Calculated properties

diamond (C), N-As pair ($\mathrm{N_{C}}$–$\mathrm{As_{C}}$), ground-state configuration in each charge state by r²SCAN (remark: the pair may not be bound) => transition level ε(2+/+) measured from the VBM 1.68 eV, pressure coefficient of the (+2/+1) charge transition level with respect to the valence band edge 10 meV/GPa, linear pressure coefficient of E$_{CBM}$ − ε(+2/+1) -5 meV/GPa
Pt2Si (I4/mmm), (100) surface, axes: 4.0 × 4.0 × 6.0 Å by r2SCAN+rVV10//rev-vdW-DF2 (remark: not checked against measurements) => surface formation energy 2.0 J/m^2
Ta$_2$C (P$\bar{3}$m1), C-site Co ($\mathrm{Co_{C}}$), chemical potentials bounded by the elemental phases or spontaneous vacancy formation, competing compounds not considered by r²SCAN (remark: not checked against measurements) => Co impurity formation energy in the Ta-rich limit, referenced to bulk Co 3.89 eV, Co impurity formation energy in the C-rich limit, referenced to bulk Co 6.08 eV
amorphous 1:1:4 indium-gallium-zinc oxide, O atom (bonded to 1 In and 3 Zn at 1.97 to 2.17 Å), defect-free, melt-quenched sample 2 by HSE06 on r2SCAN geometries (remark: such values missed their lab check; a learned potential made the glass) => electric quadrupole coupling constant C_Q of the O-17 nucleus -1.17 MHz
rutile TiO$_2$ supercell (8 formula units) containing 1 oxygen vacancy and 2 Al substituting for Ti, most stable of the configurations considered, (001) layer coherent with RuO$_2$, sp. gr. Cm, a ≤ b (ideal rutile axes), single domain at 0 K, cell shape and volume fixed by r2SCAN+rVV10 with PBEsol's Born charges and ε∞ (remark: this method missed its lab check; r2SCAN+rVV10 missed a lab check of how strain shifts anatase's soft mode; undoped rutile TiO2 comes out much too soft) => out-of-plane polarization change ΔP$_⊥$ under a field of 1 MV/cm applied in the softer sense 5.69 μC/cm², electrostatic energy density stored at 1 MV/cm in the dielectrically softer direction along the film normal 2.85 J/cm³
(0001)-oriented β-Si$_3$N$_4$ with 6.0 NH$_2$ and 6.0 NH surface species per nm², band of the antisymmetric deformation of CH3 bonded to N (8 modes per cell) at the reacting site after the step N-H* + HfCp(NMe2)3 → N-Hf(C5H5)(NMe2)2* + HNMe2, in-plane cell area of 1.5 nm² by r2SCAN+rVV10 (remark: not checked against measurements; the product may have lower forms) => I$_{IR}$ per cell (E ⊥ surface) 23 km/mol
e + AlH$_2$(PH$_3$) → H + AlH(PH$_3$)+ + 2e (dissociative ionization, gas phase) by r2SCAN-D4//ωB97X-D3(BJ) (remark: not checked against measurements) => thermochemical threshold at 0 K 9.39 eV
gaseous Si(nPr)(OMe), name: methoxo(propyl)silicon by ωB97M-V//ωB97X-D3(BJ) => Si 3p character of the orbital vacated on vertical ionization 41 %, Si 3s character of the orbital vacated on vertical ionization 22 %, C 2p character of the orbital vacated on vertical ionization 19 %, O 2p character of the orbital vacated on vertical ionization 8 %, H 1s character of the orbital vacated on vertical ionization 4 %, rms radius of the orbital vacated by ionization without geometry relaxation 1.8 Å
gaseous Sn(OMe), name: methoxotin by ωB97X-D3(BJ) => internuclear separation R(Sn–O) 1.969 Å
am-Ga$_2$O$_3$, O atom (bonded to 3 Ga; 3.90 Å from the defect) at interstitial H (charge -1; as a hydroxyl; nearest metals Ga at 2.5 Å, Ga at 2.6 Å, Ga at 2.6 Å, Ga at 2.7 Å and Ga at 3.0 Å) by r²SCAN (remark: such values missed their lab check; a learned potential made the glass; metals trap two of the electrons, and in HSE06 such forms are almost never as stable as charge +1) => electric quadrupole coupling constant C_Q of the O-17 nucleus 3.79 MHz, asymmetry parameter η of the electric field gradient tensor 0.15
dissociation of adsorbed CH$_3$N into adsorbed CH$_3$ and N on the Al/Ir-terminated IrAl(110) surface by r2SCAN+rVV10//rev-vdW-DF2 (remark: the same calculation in rev-vdW-DF2 missed its lab check) => activation energy from the adsorbed reactant 1.96 eV
the gas-phase dissociative ionization e⁻ + InH3(AsH3) → InH2(AsH3)⁺ + H + 2 e⁻ by CCSD(T)//ωB97X-D3(BJ) (remark: not checked against measurements) => thermochemical threshold at 0 K 8.98 eV
an O vacancy with 2 N in place of 2 O beside it near the interface of amorphous Al2O3 on bixbyite In2O3(001), 0.0 Å into the bixbyite In2O3 from interface 1 by HISS (remark: one site in one model; one charge is only metastable; the defect moves or rebonds away from this site; includes a wider rearrangement of the stack; the same calculation in HSE06 missed its lab check) => E$_V$-referenced ε(+3/0) of bixbyite In$_2$O$_3$ 3.57 eV, E$_V$-referenced ε(+2/+1) of bixbyite In$_2$O$_3$ 4.70 eV
gaseous In(OAc)3, name: tris(acetato)indium by ωB97M-V//ωB97X-D3(BJ) => In 5s weight in the excess-electron MO of the relaxed anion 45 %, O 2p weight in the excess-electron MO of the relaxed anion 26 %, In 5p weight in the excess-electron MO of the relaxed anion 20 %, weight of the relaxed anion's excess-electron orbital outside the span of the occupied free-atom shells 5 %, rms radius of the added electron's orbital at the anion equilibrium geometry 2.1 Å
tetragonal (P42/nmc) Hf$_{0.5}$Zr$_{0.5}$O$_2$ doped with Y on 6.25% of the cation sites, with compensating vacancies on 1.56% and uncompensated vacancies on 1.56% of the O sites, 0 GPa, Hf$_{15}$Zr$_{15}$Y$_2$O$_{62}$ quasirandom supercell, single configuration by LDA (remark: not checked against measurements) => calculated E$_{gap}$ (counting any defect levels) 1.2 eV
4H-SiC (P6$_3$mc), Si-site Mg ($\mathrm{Mg_{Si}}$), 1×10²⁰ cm⁻³ defects of charge -2 on quasi-cubic Si sites of the 4H lattice, ignoring scattering by free carriers by PBEsol (partly with r2SCAN force constants) + T-matrix and Boltzmann transport (remark: the same calculation in r2SCAN missed its lab check on dopants that give free carriers) => mode-averaged phonon scattering rate at 2 THz due solely to defect-induced mass disorder 0.0015 ns⁻¹, mode-averaged phonon scattering rate at 3 THz due solely to defect-induced mass disorder 0.0078 ns⁻¹, mode-averaged phonon scattering rate at 4 THz due solely to defect-induced mass disorder 0.026 ns⁻¹, mode-averaged phonon scattering rate at 6 THz due solely to defect-induced mass disorder 0.16 ns⁻¹, mode-averaged phonon scattering rate at 8 THz due solely to defect-induced mass disorder 1.0 ns⁻¹, mode-averaged phonon scattering rate at 12 THz due solely to defect-induced mass disorder 4.0 ns⁻¹
one Ru atom replacing one Si atom 0.4 Å under the Si-terminated (021) face of ZrSi$_2$, axes c < a < b, Ru relaxes off the site by r2SCAN+rVV10 on rescaled rev-vdW-DF2 geometries (remark: the same calculation in rev-vdW-DF2 missed its lab check on pure metals) => Ru_Si defect formation energy with chemical potentials from solid Ru and solid Si -0.50 eV, E$_{seg}$ (vs. equivalent site 5.3 Å deep, negative when this site is preferred) -1.46 eV
aqueous conversion of [Y(C2H3O2)(H2O)6]²⁺ (dodecahedral, singlet, ligand bound by 2 carboxyl O) to [Y(C2H3O2)(H2O)8]²⁺ (tricapped trigonal prismatic, singlet, ligand bound by 1 carboxyl O), balanced by liquid water; ligand, in any protonation state: acetate by ωB97M-V/SMD//B3LYP-D4 with 12 explicit outer waters and a learned potential's vibrations (remark: not checked against measurements; unsure by about 10 kJ/mol) => standard Gibbs energy change (ΔG°, 25 °C) 36.0 kJ mol⁻¹
Si-terminated fluorite NiSi2(111) with a flat, clean surface, cleaved so that the top layer lies 0.78 Å above the next layer, (Ni), 1×1 cell by r2SCAN + Boltzmann transport (remark: this method missed its lab check on pure metals) => diffuse scattering fraction 1 - p (0 for specular scattering) 0.495, Δρ·d per surface, thick-film limit 15.02 μΩ cm nm, unrelaxed 1 − p, with p the Fuchs specularity parameter (0 for specular reflection) 0.498, resistivity increase due to surface scattering times film thickness, per surface, for thick films with specularity set to zero 30.32 μΩ cm nm
clean Cu(111) surface, reaction [C2H3O2]* + HfI4 → I* + [C2H3O2]HfI3* at a full inhibitor layer of acetic acid (bound by AcOH → C2H3O2* + ½ H2; 6.7 per nm²), less one molecule per cell,, 1.48 nm² supercell, gas pressure 10 Pa by transition-state theory on r2SCAN+rVV10 (remark: not checked against measurements; from a constrained structure, not a true saddle; the top may be a constrained point on the way into the layer; with estimated vibrations) => log10 of the net rate per site in s⁻¹ at 150 °C, ignoring competing reactions 0.6, log10 of the net rate per site in s⁻¹ at 250 °C, ignoring competing reactions 0.5, log10 of the net rate per site in s⁻¹ at 350 °C, ignoring competing reactions 0.4
one N atom replacing one O atom in a-InGaZnO$_4$ cooled at a rate of 3 K ps⁻¹, Fermi level at E$_c$, reference states 1/2 N$_2$ and 1/2 O$_2$, first shell of the O site before defect formation: Ga 1.85 Å, Zn 1.96 Å, In 2.16 Å, In 2.38 Å by r²SCAN (remark: a learned potential made the glass; not checked against measurements, and a related check on crystals missed; one site in one model) => formation energy at charge +1 5.76 eV, formation energy at charge -1 3.49 eV
amorphous HfO$_2$ surface bearing 6.7 OH groups per nm², reaction O-H* + HfCp2Cl2 → O-Hf(C5H5)2Cl* + HCl (HfCp2Cl2 = dichlorobis(cyclopentadienyl)hafnium), 1.19 nm² supercell, gas pressure 10 Pa by transition-state theory on optB88-vdW//r2SCAN+rVV10 (remark: not checked against measurements; one patch of a glass that a learned potential made) => −k$_B$ d ln k$_{des}$/d(1/T) of the gaseous product at 250 °C 0.46 eV, lg(k$_{des}$/s⁻¹) for gaseous product desorption, T = 250 °C 10.7
the gas-phase reaction cyclo[C(CCH2)CHCHCHCH] → cyclo[C(CCH)CHCHCHCH] + H by a collision-limit estimate on ωB97M-V//PBE0-D3(BJ) with Lindemann falloff (remark: not checked against measurements) => lg(k$_{upper}$ / s⁻¹) at 300 °C, 100 Pa of N$_2$ -14.3
Pt(MeCp)Me3 adsorbed on Si(110), with one H on each top Si atom, molecularly adsorbed at 0.80 per nm² by rev-vdW-DF2//r2SCAN+rVV10 (remark: not checked against measurements) => adsorption energy, negative when adsorption is favourable -0.47 eV